{"compound": "Al1 B1 N2", "space_group": "P3m1, No. 156", "system": "+0.75% shear strain between [1-100] and [11-20]", "method": "PET-MAD-S 1.6 (machine-learned potential)", "strain energy [meV/atom]": 0.185, "τ_shear [GPa]": 1.015}
{"compound": "pseudobrookite MgTi2O5", "system": "+1% biaxial strain in the (001) plane", "method": "DFT-PBE", "strain energy [meV/atom]": 2.318, "average in-plane normal stress (+ tensile, − compressive) [GPa]": 3.420}
{"compound": "Ge1 In2 O7 Si1", "space_group": "Cm, No. 8", "system": "+1.6% uniaxial strain along [001], other dimensions held", "method": "MACE-MPA-0 (machine-learned potential)", "strain energy [meV/atom]": 1.980, "uniaxial stress (tension positive) [GPa]": 3.049}
{"compound": "Bi3 Sn3 Th2", "space_group": "R-3m, No. 166", "system": "+3% uniaxial strain along [0001], other dimensions held", "method": "DFT-r2SCAN", "strain energy [meV/atom]": 7.216, "uniaxial stress (tension positive) [GPa]": 2.569}
{"compound": "delta2-MoN", "system": "+1.5% uniaxial strain along [0001]", "method": "DFT-PBE", "remark": "doubtful", "strain energy [meV/atom]": 4.254}
{"compound": "C1 Si7", "space_group": "Amm2, No. 38", "system": "-2.4% biaxial strain in the (001) plane", "method": "Tersoff (force field)", "strain energy [meV/atom]": 12.28, "average in-plane normal stress (+ tensile, − compressive) [GPa]": -4.889}
{"compound": "beta-Si3N4", "space_group": "P63/m", "system": "-2.4% biaxial strain in the (0001) plane, other dimensions held", "method": "DFT-PBEsol", "strain energy [meV/atom]": 23.37, "average in-plane normal stress (+ tensile, − compressive) [GPa]": -15.55}
{"compound": "VNiCu", "space_group": "Imm2", "system": "+3% uniaxial strain along [001], other dimensions held", "method": "vdW-DF-cx", "remark": "doubtful: it includes the strain energy of another functional's geometry", "strain energy [meV/atom]": 8.933}
{"compound": "ordered GeS0.5Se0.5", "system": "sheet, +2% biaxial strain in its plane", "method": "DFT-PBE", "strain energy [meV/atom]": 4.737, "avg. in-plane σ2D (tension > 0) [N/m]": 0.854}
{"compound": "CuMnAs", "space_group": "Pmm2", "system": "+1% biaxial strain in the (001) plane, other dimensions held", "method": "SevenNet-l3i5 (machine-learned potential)", "strain energy [meV/atom]": 1.195, "average in-plane normal stress (+ tensile, − compressive) [GPa]": 1.279}
{"compound": "Al1 In4 P2 Sb3", "space_group": "R3m, No. 160", "system": "+0.75% biaxial strain in the (0001) plane", "method": "MACE-MPA-0 (machine-learned potential)", "strain energy [meV/atom]": 0.977, "average in-plane normal stress (+ tensile, − compressive) [GPa]": 0.681}
{"compound": "Sn2GeSiO8", "space_group": "C2", "system": "+0.75% biaxial strain in the (100) plane", "method": "SevenNet-0 (machine-learned potential)", "strain energy [meV/atom]": 0.135, "average in-plane normal stress (+ tensile, − compressive) [GPa]": 0.175}
{"compound": "S4 Zr3", "space_group": "Cmmm, No. 65", "system": "-3% biaxial strain in the (100) plane", "method": "DFT-PBE", "remark": "doubtful", "strain energy [meV/atom]": 19.27}
{"compound": "ordered Sn0.5Ge0.5", "space_group": "Fmmm, No. 69", "system": "+4.5% biaxial strain in the (001) plane, other dimensions held", "method": "MACE-MPA-0 (machine-learned potential)", "strain energy [meV/atom]": 33.56, "average in-plane normal stress (+ tensile, − compressive) [GPa]": 4.452}
{"compound": "ordered Hf0.5Zr0.5O2", "space_group": "P-4m2, No. 115", "system": "+1.5% biaxial strain in the (001) plane, other dimensions held", "method": "DFT-PBEsol", "strain energy [meV/atom]": 8.721, "average in-plane normal stress (+ tensile, − compressive) [GPa]": 8.737}
{"compound": "orthorhombic LaTiO3", "space_group": "Pnma, No. 62", "system": "-1.5% biaxial strain in the (001) plane", "method": "PET-OMat-S (machine-learned potential)", "strain energy [meV/atom]": 4.047, "average in-plane normal stress (+ tensile, − compressive) [GPa]": -3.502}
{"compound": "N2 Ta1 V1", "space_group": "P3m1, No. 156", "system": "-3% uniaxial strain along [0001]", "method": "DFT-PBEsol", "remark": "doubtful", "strain energy [meV/atom]": 21.36}
{"compound": "CoAg2Cu", "space_group": "Pmm2", "system": "-1.5% biaxial strain in the (001) plane", "method": "EAM (force field)", "strain energy [meV/atom]": 3.189, "average in-plane normal stress (+ tensile, − compressive) [GPa]": -2.353}
{"compound": "ordered Hf0.25Ti0.75O2", "space_group": "C2/m, No. 12", "system": "+0.75% uniaxial strain along [001]", "method": "PET-OMat-S+D3(BJ) (machine-learned potential)", "strain energy [meV/atom]": 0.268, "uniaxial stress (tension positive) [GPa]": 1.089}
{"compound": "SiGe", "space_group": "R3m", "system": "+1% biaxial strain in the (0001) plane, other dimensions held", "method": "DFT-PBE", "strain energy [meV/atom]": 2.557, "average in-plane normal stress (+ tensile, − compressive) [GPa]": 1.843}
{"compound": "ordered Ge0.25Si0.75", "space_group": "P-4m2, No. 115", "system": "-1% biaxial strain in the (100) plane", "method": "GFN1-xTB (tight binding)", "strain energy [meV/atom]": 2.280, "average in-plane normal stress (+ tensile, − compressive) [GPa]": -1.630}
{"compound": "S1 Se1 Sn1", "system": "sheet, +0.75% biaxial strain in its plane", "method": "r2SCAN+D3(BJ)-ATM", "strain energy [meV/atom]": 1.318, "avg. in-plane σ2D (tension > 0) [N/m]": 0.679}
{"compound": "Al1 Ga1 In1 N3", "space_group": "P3m1, No. 156", "system": "+1.5% biaxial strain in the (11-20) plane, other dimensions held", "method": "DFT-PBE", "strain energy [meV/atom]": 6.785, "average in-plane normal stress (+ tensile, − compressive) [GPa]": 6.930}
{"compound": "Al1 In2 N5 Sc2", "space_group": "R3m, No. 160", "system": "-2.25% uniaxial strain along [0001]", "method": "PET-OMAD-S (machine-learned potential)", "strain energy [meV/atom]": 6.559, "uniaxial stress (tension positive) [GPa]": -8.290}
{"compound": "ordered AlP0.5As0.5", "space_group": "P-4m2, No. 115", "system": "+3.6% shear strain between [100] and [001]", "method": "PET-MAD-S 1.6 (machine-learned potential)", "strain energy [meV/atom]": 5.178, "τ_shear [GPa]": 2.091}
{"compound": "O3 Sn1 Zn1", "space_group": "C2/m, No. 12", "system": "+4.5% uniaxial strain along [001]", "method": "rigid-ion Morse (force field)", "strain energy [meV/atom]": 9.319, "uniaxial stress (tension positive) [GPa]": 5.643}
{"compound": "Nb2 Pt1 S10 Sn2", "space_group": "Cm, No. 8", "system": "+1.5% shear strain between [001] and [010]", "method": "PBE+D3(BJ)", "remark": "doubtful: the cells may differ in a second way, such as a distortion that only some of them made, so their differences needn't come from the stated change", "strain energy [meV/atom]": -0.446, "τ_shear [GPa]": 0.342}
{"compound": "Al3 Zr4", "space_group": "P6/mmm, No. 191", "system": "-1.2% biaxial strain in the (0001) plane", "method": "EAM (force field)", "remark": "doubtful: it relaxed to a cell whose proportions differ from the given one's by over 8%", "strain energy [meV/atom]": 3.176, "average in-plane normal stress (+ tensile, − compressive) [GPa]": -2.121}
{"compound": "ordered Mg0.75Zn0.25O", "space_group": "C2/m, No. 12", "system": "+6.75% shear strain between [100] and [010]", "method": "rigid-ion Morse (force field)", "strain energy [meV/atom]": 13.35, "τ_shear [GPa]": 6.792}
{"compound": "wurtzite GaN", "space_group": "P6_3mc, No. 186", "system": "+2% biaxial strain in the (0001) plane", "method": "DFT-r2SCAN", "strain energy [meV/atom]": 12.22, "average in-plane normal stress (+ tensile, − compressive) [GPa]": 8.328}
{"compound": "MoSSe", "space_group": "P-6m2", "system": "-2.4% biaxial strain in the (0001) plane, other dimensions held", "method": "MACE-MPA-0+D3(BJ) (machine-learned potential)", "strain energy [meV/atom]": 21.22, "average in-plane normal stress (+ tensile, − compressive) [GPa]": -7.926}
{"compound": "Cd1 Hg1 S1 Te1", "space_group": "P3m1, No. 156", "system": "-1% biaxial strain in the (0001) plane", "method": "PW91", "strain energy [meV/atom]": 1.375, "average in-plane normal stress (+ tensile, − compressive) [GPa]": -0.716}